When Y at a Σ = 5 (001) twist boundary in bcc Mo (areal solute density 1/0.99 nm⁻²) is calculated with DFT-PBEsol (remark: only its sign in r2SCAN was checked against measurements), the Rice-Wang embrittlement energy per solute atom, signed negative for embrittlers and positive for cohesion enhancers, solute not redistributed after cleavage is -1.97 eV.